{"formula": "Ta-Re compound Ta3Re2", "sg": "No. 139", "xc": "revTPSS", "calculated density [g cm⁻³]": 18.71, "density of states at the Fermi level [per eV per atom]": 0.25}
{"formula": "Zn2(C2H8N2)(HPO3)2", "sg": "No. 14", "xc": "r2SCAN", "calculated density [g cm⁻³]": 2.37, "E_hull (compound itself excluded from the hull) [meV per atom]": 73, "atomization energy per atom [eV/atom]": 4.12}
{"formula": "W5O12F6", "sg": "No. 1", "xc": "r2SCAN+rVV10", "calculated density [g cm⁻³]": 6.36, "E_hull (compound itself excluded from the hull) [meV per atom]": 35, "atomization energy per atom [eV/atom]": 6.04}
{"formula": "barium lanthanum sulfide (Ba9La2S12)", "sg": "No. 12", "xc": "r2SCAN+rVV10", "calculated density [g cm⁻³]": 4.23, "E_hull (compound itself excluded from the hull) [meV per atom]": 51, "atomization energy per atom [eV/atom]": 5.26}
{"formula": "ruthenium iridium silicide (Ru15IrSi16)", "sg": "No. 225", "xc": "r2SCAN", "calculated density [g cm⁻³]": 9.01, "E_hull (compound itself excluded from the hull) [meV per atom]": 34, "atomization energy per atom [eV/atom]": 6.14, "density of states at the Fermi level [per eV per atom]": 0.12}
{"formula": "HfCoP", "sg": "Pnma", "xc": "r2SCAN", "calculated density [g cm⁻³]": 11.10, "E_hull (compound itself excluded from the hull) [meV per atom]": -91, "atomization energy per atom [eV/atom]": 5.92, "density of states at the Fermi level [per eV per atom]": 0.10}
{"formula": "Li2Al2SiAs4", "sg": "No. 62", "xc": "r2SCAN", "calculated density [g cm⁻³]": 3.53, "E_hull (compound itself excluded from the hull) [meV per atom]": 49, "atomization energy per atom [eV/atom]": 3.47}
{"formula": "hafnium niobium sulfide (HfNb3S2)", "sg": "No. 99", "xc": "r2SCAN+rVV10", "calculated density [g cm⁻³]": 8.18, "E_hull (compound itself excluded from the hull) [meV per atom]": 70, "atomization energy per atom [eV/atom]": 6.46, "density of states at the Fermi level [per eV per atom]": 0.50}
{"formula": "lead cadmium sulfide (PbCdS2)", "sg": "No. 227", "xc": "r2SCAN+rVV10", "calculated density [g cm⁻³]": 6.94, "E_hull (compound itself excluded from the hull) [meV per atom]": 34, "atomization energy per atom [eV/atom]": 3.34}
{"formula": "SiO2", "sg": "No. 152", "experiment": "density 2.65 g/cm³ (α-quartz (low quartz)), cohesive energy 1857 kJ/mol (α-quartz, 298 K, atomisation enthalpy at 25 °C)", "xc": "r2SCAN+rVV10", "calculated density [g cm⁻³]": 2.71, "E_hull (compound itself excluded from the hull) [meV per atom]": -456, "atomization energy per atom [eV/atom]": 6.56}
{"formula": "Cu2ZnSnTe3Se", "sg": "No. 8", "xc": "r2SCAN+rVV10", "calculated density [g cm⁻³]": 5.99, "E_hull (compound itself excluded from the hull) [meV per atom]": 42, "atomization energy per atom [eV/atom]": 3.24}
{"formula": "TaReO6", "sg": "R3", "xc": "r2SCAN", "calculated density [g cm⁻³]": 7.11, "E_hull (compound itself excluded from the hull) [meV per atom]": 17, "atomization energy per atom [eV/atom]": 6.33}
{"formula": "lutetium zinc cobalt sulfide (LuZn8Co15S32)", "sg": "No. 160", "xc": "r2SCAN", "calculated density [g cm⁻³]": 4.79, "E_hull (compound itself excluded from the hull) [meV per atom]": 66, "atomization energy per atom [eV/atom]": 3.91}
{"formula": "Sc5B4N2H2", "sg": "No. 166", "xc": "r2SCAN", "calculated density [g cm⁻³]": 3.75, "E_hull (compound itself excluded from the hull) [meV per atom]": 23, "atomization energy per atom [eV/atom]": 5.78, "density of states at the Fermi level [per eV per atom]": 0.28}
{"formula": "lanthanum nickel molybdenum nitride (La5Ni6MoN18)", "sg": "No. 8", "xc": "r2SCAN", "calculated density [g cm⁻³]": 4.88, "E_hull (compound itself excluded from the hull) [meV per atom]": 168, "atomization energy per atom [eV/atom]": 5.11, "density of states at the Fermi level [per eV per atom]": 0.38}
{"formula": "TaW8Pt", "sg": "P4/nmm", "xc": "r2SCAN", "calculated density [g cm⁻³]": 19.10, "E_hull (compound itself excluded from the hull) [meV per atom]": 24, "atomization energy per atom [eV/atom]": 7.86, "density of states at the Fermi level [per eV per atom]": 0.43}